Calculated properties

wurtzite AlN with La on 8.33% of the cation sites, (0001) film at +1% biaxial strain, one quasi-random Al44La4N48 cell
functional: LDA
remark: the same calculation in r2SCAN+rVV10 missed its lab check
optical permittivity perpendicular to c: 5.04
optical permittivity along c: 5.18

gas-phase dissociative electron attachment e⁻ + CF3CF2CHF2 → n-C3F7⁻ + H, parent molecule: 1,1,1,2,2,3,3-heptafluoropropane
functional: ωB97M-V//ωB97X-D3(BJ)
remark: not checked against measurements
thermochemical threshold energy at 0 K: 2.30 eV

theta-TaN, vacancy-mediated zinc diffusion on the tantalum sublattice, path: the lowest for long-range travel within one plane
functional: PBEsol
remark: a doubtful electronic state; not checked against measurements
lowest principal value of the saddle's elastic dipole less the ground state's orientation average (positive if it expands the crystal): 1.4 eV
middle principal value of the saddle's elastic dipole less the ground state's orientation average (positive if it expands the crystal): 3.3 eV
highest principal value of the saddle's elastic dipole less the ground state's orientation average (positive if it expands the crystal): 14.4 eV

Chevrel phase LiMo₆Se₈ [R-3, #148], r2SCAN structure
functional: LAK + Boltzmann transport with a constant relaxation time
remark: the same calculation in r2SCAN missed its lab check on Hall coefficients for a constant mean free path; the mean Hall coefficient's sign depends on the scattering that is assumed
ordinary weak-field Hall coefficient at 295 K (negative if electron-like) (field along a): -1.69 ×10⁻¹⁰ m³/C
ordinary weak-field Hall coefficient at 295 K (negative if electron-like) (field along c): 2.64 ×10⁻¹⁰ m³/C
ordinary weak-field Hall coefficient at 295 K (negative if electron-like) (averaged over directions): -0.248 ×10⁻¹⁰ m³/C

amorphous In-Ga-Zn oxide (In:Ga:Zn = 1:3:2), O atom (bonded to 3 Ga at 1.84 to 1.94 Å), defect-free, quenched sample 3
functional: LAK on r2SCAN geometries
remark: such values missed their lab check; a learned potential made the glass
quadrupole coupling C_Q of ¹⁷O: 4.08 MHz

single gas-phase pair of neutral Cr and As atoms, lowest electronic state found, classical scattering by the repulsive part of the potential, by centre-of-mass energy
functional: scalar-relativistic ωB97M-V
remark: not checked against measurements
momentum-transfer cross section (at 100 eV): 3.76 Å²
momentum-transfer cross section (at 300 eV): 2.30 Å²
momentum-transfer cross section (at 1000 eV): 1.17 Å²
momentum-transfer cross section (at 3000 eV): 0.590 Å²

amorphous Si₃N₄ with surface densities of 4.3 NH₂ and 4.3 NH per nm², reaction N-[C2H6ClSi]* + MoO2Cl2 → N-MoOCl2(O[C2H6ClSi])* at a full inhibitor layer of dichlorodimethylsilane (bound by SiMe2Cl2 + H* → SiC2H6Cl* + HCl; 2.6 per nm²), 1.16 nm² cell
functional: optB88-vdW//r2SCAN+rVV10
remark: not checked against measurements; an unconfirmed saddle; its edge-sharing tetrahedra may be unusually reactive; one patch of a glass that a learned potential made; the slab has a lower form
transition-state energy (relative to the separated reactants): 1.45 eV
activation barrier (from the adsorbed state): 2.22 eV

Si, Hfᵢ, charge 0, spin 1, about C3v symmetry, nucleus: Si with 4 Si at 2.32 to 2.49 Å and 1 Hf at 2.47 Å, 2.47 Å from the atom with the most spin
functional: DD-PBE0 on HSE06 geometries
remark: the ground state is unsure; sensitive to the k-mesh
net spin on the atom (in its Voronoi cell): 0.039 electrons

amorphous In-Zn oxide (In:Zn = 5:1), In atom (bonded to 6 O; 3.92 Å from the defect) at interstitial H (charge -1; as H on metal; nearest metals In at 1.9 Å, In at 2.3 Å, Zn at 2.6 Å, Zn at 2.9 Å and In at 3.2 Å)
functional: r2SCAN
remark: not checked against measurements; a learned potential made the glass; usually not the lowest form at this charge; without the cell's charged background, about 0.2 eV higher per unit of positive charge; with the core hole its sign may differ
initial-state In 1s binding-energy shift (relative to its element's mean in the defect-free film): 0.29 eV
initial-state In 1s binding-energy shift (relative to the same atom without the defect): -0.09 eV

gaseous BF(NH3), name: amminefluoroboron
functional: r2SCAN-D4//ωB97X-D3(BJ)
remark: not checked against measurements
vertical ionization energy: 9.06 eV
adiabatic ionization energy: 6.73 eV

gas-phase ion-pair formation e⁻ + EtCp → C7H8⁺ (SMILES CCC1=CC=C[C]1) + H⁻ + e⁻, parent molecule: ethylcyclopentadienyl radical
functional: CCSD(T)//ωB97X-D3(BJ)
remark: not checked against measurements; a ground state's spin is unsure
thermochemical threshold energy at 0 K: 12.28 eV

α-cristobalite SiO2(101) with 4.9 Si-H per nm², etch step (*O)3SiH + HF(g) → (*O)2SiHF + *OH (HF breaking the Si-O back bond), 1.63 nm² cell
functional: r2SCAN+rVV10
remark: not checked against measurements
adsorption energy before reaction (negative if bound): -0.35 eV
reaction energy (from the separated reactants to the product): 0.02 eV
reaction energy (from the separated reactants to the product, at the best site found): -0.42 eV

a stack of α-In2Se3 (fourfold side down), α-In2Se3 (fourfold side down) and α-In2Se3 (fourfold side up) (bottom to top) in AbBcA CaAbC BaCcB stacking, sites lettered from the bottom, anions in capitals
functional: LDA
remark: not checked against measurements; rough, as the gap is nearly or fully closed
mean electrostatic potential at layer 2's atoms minus layer 1's (from the bottom): -864.1 mV
mean electrostatic potential at layer 3's atoms minus layer 2's (from the bottom): 57.3 mV

substitutional F at the O site in low-density amorphous InGaZnO₄ (ρ = 5.24 g/cm³), at an O site originally bonded to Ga at 1.86 Å, Ga at 1.88 Å, Zn at 2.04 Å, Fermi level at the conduction band minimum, against ½F2 and ½O2
functional: HSE06 (relaxed in HSE06)
remark: a learned potential made the glass; not checked against measurements; one site in one model
formation energy (charge +1): -0.76 eV
formation energy (charge -1): 0.52 eV

the gas-phase ion-pair formation e⁻ + Zn(SiCl3)Cl → ZnCl⁻ + SiCl3⁺ + e⁻
functional: ωB97M-V//ωB97X-D3(BJ)
remark: not checked against measurements
thermochemical threshold energy at 0 K: 8.71 eV

gas-phase reaction RuO4 + Si(NH2)(OSiH3)3 → RuO3(NHSi(OSiH3)3)(OH), second reactant: a molecular model of an amino group on oxide; surface modeled: silicon oxynitride
functional: transition-state theory with Eckart tunneling on PBE0-D3(BJ)//ωB97X-D3(BJ)
remark: not checked against measurements; spin-contaminated; part of the path wasn't followed, so the barrier may be higher
log10 of the rate constant in cm³ molecule⁻¹ s⁻¹ (100 °C, high-pressure limit): -31.6
log10 of the rate constant in cm³ molecule⁻¹ s⁻¹ (200 °C, high-pressure limit): -28.3
log10 of the rate constant in cm³ molecule⁻¹ s⁻¹ (300 °C, high-pressure limit): -26.1
log10 of the rate constant in cm³ molecule⁻¹ s⁻¹ (400 °C, high-pressure limit): -24.4

amorphous In-Ga oxide (In:Ga = 1:2), Ga atom (bonded to 4 O at 1.85 to 1.93 Å), defect-free, quenched sample 2
functional: r2SCAN with semicore states
remark: such values missed their lab check; a learned potential made the glass
quadrupole coupling C_Q of ⁷¹Ga: 16.3 MHz

an extra Cu atom in amorphous La2Si2O7, Fermi level at mid-gap
functional: PBEsol on r2SCAN geometries
remark: not checked against measurements; a learned potential made the glass
most stable charge state: 1 e

Al₂Y [Fd-3m, #227], Va_Al
functional: r2SCAN
remark: this method missed its lab check on diffusion in compounds
effective formation energy (stoichiometric crystal at 300 °C): 1.74 eV

NH on Ru(0001)-(1×1)-H with H in fcc hollow sites, coverage 0.99 per nm², intact
functional: RPBE
remark: at best metastable, as a reacted form is lower in r2SCAN+rVV10; a bond of the surface opens
shortest bond from adsorbate N to surface Ru: 2.01 Å

the reaction CH2CC* → CHCC* + H* on Ni-terminated δ-Ni2Si(100) (axes b < a < c)
functional: harmonic transition-state theory on RPBE//rev-vdW-DF2
log10 of the forward rate constant in s⁻¹ (200 °C): 4.7
log10 of the forward rate constant in s⁻¹ (300 °C): 6.2
log10 of the forward rate constant in s⁻¹ (400 °C): 7.3
log10 of the backward rate constant in s⁻¹ (300 °C, per site at unit coverages): 8.8

gas-phase reaction [Ti(CF3)4]2 → 2 Ti(CF3)4
functional: PBE0-D3(BJ)
remark: not checked against measurements; the functionals disagree widely; a species has a lower, rearranged form
dissociation enthalpy at 298 K: 132.5 kJ/mol
reaction entropy at 298 K and 1 bar: 349 J/(mol K)

CH₃CH₂CH₂CH₂* -> CH₃CH₂CH₂CH* + H* on γ-TiAl(110) with Al termination
functional: optB88-vdW//rev-vdW-DF2
remark: not checked against measurements
reaction energy (each species adsorbed separately): -0.43 eV

ordered Hf₀.₅Zr₀.₅O₂ [Cmmm, #65], Asᵢ
functional: DD-RSH-CAM
remark: a lower state may be missing; the guest may have taken a host atom's site; an unsure finite-size correction; this method missed its lab check
transition level above valence band (+5/+3): 3.04 eV
transition level below conduction band (+5/+3): 3.41 eV

subsurface interstitial N under the Rh(111) surface, the most weakly bound atom of an adsorbed layer of 10.6 N atoms/nm² (6 per cell), with the others left on the surface, most stable site 2.15 to 4.3 Å deep
functional: rev-vdW-DF2
remark: this method missed its lab check on pure metals; reference state: metastable, as a structure with two adatoms bonded lies lower
energy relative to N on the surface: 0.31 eV

an isolated pair of neutral Ar and Hg atoms, lowest electronic state found, head-on collision, by centre-of-mass energy
functional: scalar-relativistic ωB97M-V
remark: not checked against measurements
distance of closest approach (at 1000 eV): 0.625 Å
distance of closest approach (at 3000 eV): 0.438 Å

zincblende Si₀.₅Ge₀.₅ [F-43m, #216], Wᵢ, an ordered alloy, net spin 1 μB at charge +1 and 0 μB at charge 0
functional: r2SCAN
remark: from an extrapolated curve; such values missed their lab check
relaxation energy (charge +1, from the geometry of charge 0): 0.07 eV
Huang Rhys factor (charge +1, from the geometry of charge 0): 4.4

homogeneous gas reaction in which Ru(C₆H₆) oxidatively adds SiH₄ to afford RuH(C₆H₆)(SiH₃)
functional: PBE0-D3(BJ) on a saddle from the learned potential OrbMol-v2
remark: not checked against measurements; DFT didn't confirm this saddle
transition-state electronic energy relative to the separated reactants (singlet path): 28.8 kJ/mol

NiRhP [P4/nmm, #129]
functional: r2SCAN + Boltzmann transport with electron-phonon scattering
remark: this method missed its lab check on Hall coefficients for a constant mean free path
ordinary weak-field Hall coefficient at 295 K (negative if electron-like) (field along a): -5.76 ×10⁻¹⁰ m³/C
ordinary weak-field Hall coefficient at 295 K (negative if electron-like) (field along c): -1.42 ×10⁻¹⁰ m³/C
ordinary weak-field Hall coefficient at 295 K (negative if electron-like) (averaged over directions): -4.32 ×10⁻¹⁰ m³/C
phonon-limited Hall mobility at 295 K (from the means over directions): 22 cm²/(V s)

the reaction Ir(CH2CHCH2)* → Ir* + CH2CHCH2* on Al/Ir-terminated IrAl(110)
functional: r2SCAN+rVV10//rev-vdW-DF2
remark: this method puts whole depositions too far uphill
reaction energy (each species adsorbed separately): 0.64 eV

amorphous phase of In-Ga-Zn-O with 1:2:1 cation stoichiometry, H atom (of a hydroxyl; nearest O at 0.981 and 1.87 Å; its O has Ga at 1.92 Å (which has 4 O), Ga at 1.99 Å (5 O)) at interstitial H (charge +1; as a hydroxyl; nearest metals Ga at 2.4 Å, Ga at 2.4 Å, Ga at 2.7 Å, Ga at 2.8 Å and Ga at 3.2 Å)
functional: HSE06 on r2SCAN geometries
remark: such values missed their lab check, which had only other elements; a learned potential made the glass; includes a lasting rearrangement of the glass
quadrupole coupling C_Q of ²H: 0.244 MHz
field-gradient asymmetry η: 0.10

amorphous HfF4, reaction HfBr2* + F* + SiBr4(g) → HfBr3* + SiFBr3(g) at a top Hf atom (originally bonded to 6 F), 1.39 nm² cell
functional: RPBE//r2SCAN+rVV10
remark: not checked against measurements; a state may be metastable; one site of one small amorphous model
reaction energy of the ligand's uptake: 0.17 eV